DFT results

Within DFT-PBE, the sodium lanthanum sulfide NaLaS2 (#166) is found to have a computed minimum direct energy gap of 2.969 eV. CsCl-type CsBr ((110) biaxial strain, ε = +2.4%) was studied in HSE06@PBE, where its computed minimum direct energy gap equals 5.577 eV. In experiments on unstrained CsBr (CsCl type, Pm-3m), the band gap is 7.3 eV (mostly low-temperature values). Sc2YN3 (Immm) was studied in DFT-r2SCAN, where its computed minimum direct energy gap equals 0.956 eV. Within DFT-PBEsol, α-LiGaO2 (-1.5% [0001] uniaxial strain) is found to have a computed minimum direct energy gap of 4.155 eV. When unstrained LiGaO2 (Pna21) is measured, the band gap is 5.2 eV. Within HSE06@PBE, the yttrium aluminum nitride YAl7N8 (#156) is found to have a computed minimum direct energy gap of 3.930 eV. Within HSE06@PBE, norsethite BaMgC2O6 (#166) is found to have a computed minimum direct energy gap of 6.261 eV. the cesium iron sulfide CsFeS2 (#71) (+1% [010] uniaxial strain) was studied in r2SCAN+rVV10, where its computed minimum direct energy gap equals 1.629 eV. Lu1 O7 Sc1 Si2 (#5) was studied in DFT-r2SCAN, where its computed minimum direct energy gap equals 5.377 eV. Within B3LYP, the strontium zirconium titanium oxide Sr3ZrTi2O9 (#164) ((11-20) biaxial strain, ε = +1.5%) is found to have a computed minimum direct energy gap of 4.146 eV. Within DFT-PBEsol, the hafnium titanium zirconium oxide HfTi2ZrO8 (#25) (shear strain of +3.6% between the [010] and [001] directions) is found to have a computed minimum direct energy gap of 2.219 eV. the gallium aluminum nitride GaAlN2 (#166) was studied in DFT (LDA), where its computed minimum direct energy gap equals 2.824 eV. Within PBE+SOC, rock salt RbBr (#225) (at 1 GPa) is found to have a computed minimum direct energy gap of 4.205 eV. As measured, RbBr (Fm-3m) at ambient pressure has a band gap of 7.7 eV (single crystal). the scandium thallium sulfide ScTlS2 (#194) (+2.4% biaxial (10-10) strain at constant perpendicular cell length) was studied in DFT-HSE06, where its computed minimum direct energy gap equals 2.815 eV. Mo4 S1 Te7 (#156) ((0001) biaxial strain, ε = -1.2%) was studied in DFT (LDA) (remark: doubtful: the gap is so narrow that the bands may be crossed or inverted), where its computed minimum direct energy gap equals 0.263 eV. wurtzite AlSb (#186) (+2.25% biaxial (0001) strain at constant perpendicular cell length) was studied in HSE06@PBE, where its computed minimum direct energy gap equals 1.341 eV. In experiments on unstrained AlSb (zincblende, F-43m), the smallest direct gap is 2.2 eV (300 K). Within DFT-r2SCAN, Ba1 Ca1 Hf1 O6 Zr1 (#216) (keeping the SrCaHfZrO6 lattice) is found to have a computed minimum direct energy gap of 4.033 eV. Within DFT-r2SCAN, the barium lead titanium oxide BaPbTi2O6 (#123) (keeping the BaPbSn2O6 lattice) is found to have a computed minimum direct energy gap of 2.060 eV. 4H-ZnS was studied in DFT-r2SCAN, where its computed minimum direct energy gap equals 2.757 eV. In experiments on it, the band gap is 3.85 eV (4H). Within DFT (LDA), Ba1 C2 Cl2 N2 Pb1 S2 (#6) (-1.6% [010] uniaxial strain) is found to have a computed minimum direct energy gap of 2.810 eV. the molybdenum tungsten oxide MoWO6 (#99) was studied in DFT-PBE, where its computed minimum direct energy gap equals 0.186 eV. Within HSE06@PBE, Al5 As6 In2 P1 (#8) (shear strain of +1.8% between the [100] and [010] directions) is found to have a computed minimum direct energy gap of 1.916 eV. Within HSE06@PBE, Ge2STe (Cm) (-3% uniaxial strain along [010]) is found to have a computed minimum direct energy gap of 0.712 eV. Within HSE06@PBE, Al2 As1 In1 Sb2 (#8) is found to have a computed minimum direct energy gap of 1.179 eV. monoclinic InSe (#12) (+2.25% strain along [010], no Poisson relaxation) was studied in PBE+D3, where its computed minimum direct energy gap equals 0.981 eV. Experimentally, unstrained InSe (layered) has a smallest direct gap of 1.42 eV (optical). Within r2SCAN0, InScN2 (Cm) is found to have a computed minimum direct energy gap of 3.463 eV. the lithium indium aluminum selenide Li2InAlSe4 (#82) was studied in PBE0@PBE, where its computed minimum direct energy gap equals 3.821 eV. the magnesium hafnium titanium oxide MgHfTiO5 (#38) was studied in DFT-PBE, where its computed minimum direct energy gap equals 3.267 eV. Al2 N1 P1 (#156) ((0001) biaxial strain, ε = +2%) was studied in B3LYP, where its computed minimum direct energy gap equals 1.085 eV. Within DFT-PBE, Al2 As1 Sb1 (#160) ((10-10) biaxial strain, ε = +1.6%) is found to have a computed minimum direct energy gap of 0.173 eV. O4 Si1 Ti1 (#216) was studied in DFT-r2SCAN, where its computed minimum direct energy gap equals 4.688 eV. MgZn5O6 (P3m1) (-1% biaxial strain in the (0001) plane) was studied in PBE0@PBE, where its computed minimum direct energy gap equals 3.431 eV. Within DFT-HSE06, the tantalum vanadium molybdenum oxide TaVMoO8 (#8) (-2% [001] uniaxial strain) is found to have a computed minimum direct energy gap of 2.866 eV.